First-principles data

formula & symmetry & case & method & remark & result \\
\hline
Pt5Cu7 & C2/m & (010) surface, 8.1 Å film & HSE & - & electronic density of states near the Fermi level (within about 0.2 eV) 0.291 states/eV per atom \\
ZrNiGe & P63mc & (10-10) surface, 10.6 Å film & MGGAC & - & electronic density of states near the Fermi level (within about 0.2 eV) 0.594 states/eV per atom \\
ordered Sr$_{0.5}$Ca$_{0.5}$Ag (110) & P4/mmm, No. 123 & 10.6 Å film & GGA-PBEsol & - & electronic density of states near the Fermi level (within about 0.2 eV) 0.724 states/eV per atom \\
PdPt$_{2}$NiGe$_{2}$ (11$\bar{2}$0) & P3m1, No. 156 & 8.0 Å film & r²SCAN & - & electronic density of states near the Fermi level (within about 0.2 eV) 0.552 states/eV per atom \\
FePd$_{2}$Zn & - & (110) surface slab, about 8 Å thick, with Ag for the outermost Zn & GGA-PBEsol & - & electronic density of states near the Fermi level (within about 0.2 eV) 0.663 states/eV per atom; maximum spin magnetic moment on a single atom 3.145 μ_B \\
ZrIrGa$_{2}$ (110) & Cmcm, No. 63 & 7.7 Å film & N12 & - & electronic density of states near the Fermi level (within about 0.2 eV) 0.519 states/eV per atom \\
Ca$_{2}$Ir$_{2}$InSn$_{3}$ (010) & Cm, No. 8 & 6.5 Å film & HSE & doubtful & electronic density of states near the Fermi level (within about 0.2 eV) 0.539 states/eV per atom \\
TiCo & - & (001) surface slab, about 8 Å thick & GGA-PBEsol & - & electronic density of states near the Fermi level (within about 0.2 eV) 0.897 states/eV per atom \\
Pd$_{2}$Au$_{2}$Ag$_{3}$ (110) & C2/m, No. 12 & 3.7 Å film & LDA & doubtful & electronic density of states near the Fermi level (within about 0.2 eV) 0.529 states/eV per atom \\
Co2Pt & C2/m & (100) surface, 15.4 Å film & GGA-PBEsol & - & electronic density of states near the Fermi level (within about 0.2 eV) 1.160 states/eV per atom; spin polarization ratio near the Fermi energy -67.43 %; maximum spin magnetic moment on a single atom 2.004 μ_B \\
HfVO$_{4}$ & - & (001) surface slab, about 10 Å thick ({110} on the underlying tetragonal axes), with Se for the outermost O & HSE & doubtful & electronic density of states near the Fermi level (within about 0.2 eV) 0.034 states/eV per atom; spin polarization ratio near the Fermi energy 37.02 % \\
Au5Zn4Ge & P4/mmm & (101) surface, 12.5 Å film & vdW-DF & - & electronic density of states near the Fermi level (within about 0.2 eV) 0.248 states/eV per atom \\
NbPt3Al2 & P4/mmm & (101) surface, 13.7 Å film & r2SCAN+SOC & - & electronic density of states near the Fermi level (within about 0.2 eV) 0.514 states/eV per atom \\
RhCo$_{2}$ & P4/nmm, No. 129 & - & AM05 & - & electronic density of states near the Fermi level (within about 0.2 eV) 1.342 states/eV per atom; spin polarization ratio near the Fermi energy -25.12 %; maximum spin magnetic moment on a single atom 1.627 μ_B \\
BaNi$_{3}$Ga$_{2}$ (100) & P$\bar{1}$, No. 2 & 8.2 Å film & HSEsol & - & electronic density of states near the Fermi level (within about 0.2 eV) 0.391 states/eV per atom \\
La$_{3}$Zn$_{2}$Ga (100) & Cmmm, No. 65 & 7.8 Å film & GGA-PBEsol & doubtful & electronic density of states near the Fermi level (within about 0.2 eV) 0.788 states/eV per atom \\
Y4N3 & I4/mmm & - & SOGGA & - & electronic density of states near the Fermi level (within about 0.2 eV) 0.355 states/eV per atom \\
TiPd2Sn & - & (110) film, about 9 Å thick, with Pt for the outermost Pd & r²SCAN & - & electronic density of states near the Fermi level (within about 0.2 eV) 0.680 states/eV per atom \\
Hf$_{2}$CoSi$_{2}$ & C2/m, No. 12 & - & GGA-PBEsol & - & electronic density of states near the Fermi level (within about 0.2 eV) 0.630 states/eV per atom; G$_{VRH}$ 102.5 GPa; Young's modulus E in the Hill approximation 258.5 GPa; Hill-averaged Poisson ratio 0.261; isotropic aggregate V$_{P}$ 5.535 km/s; polycrystalline shear wave velocity 3.148 km/s \\
Ru$_{3}$PtGeSi$_{3}$ & - & (110) surface slab, about 11 Å thick, with Ga for the outermost Si & HISS & - & electronic density of states near the Fermi level (within about 0.2 eV) 0.240 states/eV per atom \\
HoMn$_{2}$Si$_{2}$ & I4/mmm, No. 139 & - & SCAN+rVV10 & - & electronic density of states near the Fermi level (within about 0.2 eV) 0.580 states/eV per atom; spin polarization ratio near the Fermi energy -37.45 %; maximum spin magnetic moment on a single atom 3.904 μ_B \\
AuAg$_{5}$ (101) & P4/mmm, No. 123 & 11.2 Å film & r²SCAN & doubtful & electronic density of states near the Fermi level (within about 0.2 eV) 0.248 states/eV per atom \\
YPt4Ge & - & (001) film, about 14 Å thick (on the ordered crystal's own axes), with Sc for the outermost Y & MVS & - & electronic density of states near the Fermi level (within about 0.2 eV) 0.395 states/eV per atom \\
BaCu$_{2}$Sb$_{2}$ (100) & P4/nmm, No. 129 & 6.9 Å film & r²SCAN & - & electronic density of states near the Fermi level (within about 0.2 eV) 0.431 states/eV per atom \\